{"formula": "SrAg2SnSe2S2", "sg": "C2", "xc": "r2SCAN+rVV10", "rms displacement at 298 K (Ag, a) [Å]": 0.175, "rms displacement at 298 K (Ag, b) [Å]": 0.135, "rms displacement at 298 K (Ag, c) [Å]": 0.165, "rms displacement at 298 K (Sr, a) [Å]": 0.123, "rms displacement at 298 K (Sr, b) [Å]": 0.155, "rms displacement at 298 K (Sr, c) [Å]": 0.148}
{"formula": "SrO2", "sg": "C2/c", "case": "hole carriers", "xc": "HSE06+SOC", "Seebeck coefficient at 300 K (doping 1e+18 per cm³) [μV/K]": 768, "Seebeck coefficient at 300 K (doping 1e+19 per cm³) [μV/K]": 570, "Seebeck coefficient at 300 K (doping 1e+20 per cm³) [μV/K]": 375, "Seebeck coefficient at 300 K (doping 1e+21 per cm³) [μV/K]": 198}
{"formula": "Sr3Pt2Al9", "sg": "Immm", "xc": "r2SCAN", "field gradient Vzz (Pt) [×10²¹ V/m²]": 15.2, "field gradient's asymmetry (Pt)": 0.28}
{"formula": "CdPtSbO6", "sg": "P-31c", "xc": "HSE06", "sizes of the largest moments within atomic spheres (Pt) [μB]": 0.36, "sizes of the largest moments within atomic spheres (O) [μB]": 0.21}
{"formula": "LaPd2In", "sg": "P63/mmc", "case": "neutral In vacancy, In-rich", "xc": "r2SCAN", "remark": "ends as Pd on In's site beside a vacancy of Pd", "formation energy [eV]": 2.0}
{"formula": "wolframite-type InVO4", "case": "vanadium on the In site", "xc": "r2SCAN with HSE06 band edges", "remark": "further charges may be stable", "transition level below conduction band (+2/+1) [eV]": 0.82, "transition level below conduction band (+1/0) [eV]": 0.49}
{"formula": "Ra2BiF8", "sg": "Imm2", "xc": "r2SCAN", "hole mass (along b) [m_e]": 7.8, "hole mass (along a) [m_e]": 32, "hole mass (along c) [m_e]": 42}
{"formula": "Sr2RhPt3", "sg": "R-3m", "xc": "r2SCAN", "field gradient Vzz (Pt) [×10²¹ V/m²]": -26.6, "field gradient's asymmetry (Pt)": 0.14}